Calculated properties

Sr5Te4S in I4/mmm; r²SCAN with spin–orbit coupling; SOC-induced valence-band spin splitting 0.00 meV; valence-band spin-splitting strength αv 0.00 eV Å; CB spin splitting 0.00 meV; conduction-band spin-splitting constant α 0.00 eV Å
CaMgMo2O8 in I-4m2; r²SCAN with spin–orbit coupling; SOC-induced valence-band spin splitting 0.00 meV; CB spin splitting 0.00 meV
BaP3 in P21/c, No. 14; r²SCAN with spin–orbit coupling; SOC-induced valence-band spin splitting 0.00 meV; valence-band spin-splitting strength αv 0.00 eV Å; CB spin splitting 0.00 meV; conduction-band spin-splitting constant α 0.00 eV Å
Cs2KPaF8 in I-4m2, No. 119; r²SCAN with spin–orbit coupling; SOC-induced valence-band spin splitting 0.00 meV; CB spin splitting 0.00 meV
Rb2K2V2O7 in C2/m, No. 12; r²SCAN with spin–orbit coupling; SOC-induced valence-band spin splitting 0.00 meV; valence-band spin-splitting strength αv 0.00 eV Å; CB spin splitting 0.00 meV; conduction-band spin-splitting constant α 0.00 eV Å
C13H13NO6 in P-1, No. 2; r²SCAN with spin–orbit coupling; SOC-induced valence-band spin splitting 0.00 meV; valence-band spin-splitting strength αv 0.00 eV Å; CB spin splitting 0.00 meV; conduction-band spin-splitting constant α 0.00 eV Å
orthorhombic potassium aluminate; r²SCAN with spin–orbit coupling; SOC-induced valence-band spin splitting 0.00 meV; valence-band spin-splitting strength αv 0.00 eV Å; CB spin splitting 0.00 meV; conduction-band spin-splitting constant α 0.00 eV Å
trigonal lithium hexafluorozirconate; r²SCAN with spin–orbit coupling; SOC-induced valence-band spin splitting 0.00 meV; valence-band spin-splitting strength αv 0.00 eV Å; CB spin splitting 0.00 meV; conduction-band spin-splitting constant α 0.00 eV Å
Ba3Te2Se in Immm, No. 71; r²SCAN with spin–orbit coupling; SOC-induced valence-band spin splitting 0.00 meV; valence-band spin-splitting strength αv 0.00 eV Å; CB spin splitting 0.00 meV; conduction-band spin-splitting constant α 0.00 eV Å
Cu2ZnSnSeS3 in P1, No. 1; r²SCAN with spin–orbit coupling; SOC-induced valence-band spin splitting 0.00 meV; valence-band spin-splitting strength αv 0.16 eV Å; CB spin splitting 0.00 meV; conduction-band spin-splitting constant α 0.32 eV Å
beta-barium tetraborate; r²SCAN with spin–orbit coupling; SOC-induced valence-band spin splitting 0.00 meV; valence-band spin-splitting strength αv 0.00 eV Å; CB spin splitting 0.00 meV; conduction-band spin-splitting constant α 0.00 eV Å
C2H10F7N2Ta in C2/c, No. 15; r²SCAN with spin–orbit coupling; SOC-induced valence-band spin splitting 0.00 meV; valence-band spin-splitting strength αv 0.00 eV Å; CB spin splitting 0.00 meV; conduction-band spin-splitting constant α 0.00 eV Å
C14H10Br2Cu2N4 in P21/c, No. 14; r²SCAN with spin–orbit coupling; SOC-induced valence-band spin splitting 0.00 meV; valence-band spin-splitting strength αv 0.00 eV Å; CB spin splitting 0.00 meV; conduction-band spin-splitting constant α 0.00 eV Å
C28H32ClCuN8S4 in I-4; r²SCAN with spin–orbit coupling; SOC-induced valence-band spin splitting 0.00 meV; CB spin splitting 0.00 meV
C15H20Cl2SiZr in P-1, No. 2; r²SCAN with spin–orbit coupling; SOC-induced valence-band spin splitting 0.00 meV; valence-band spin-splitting strength αv 0.00 eV Å; CB spin splitting 0.00 meV; conduction-band spin-splitting constant α 0.00 eV Å
K5Br4F in I4/mmm, No. 139; r²SCAN with spin–orbit coupling; SOC-induced valence-band spin splitting 0.00 meV; valence-band spin-splitting strength αv 0.00 eV Å; CB spin splitting 0.00 meV; conduction-band spin-splitting constant α 0.00 eV Å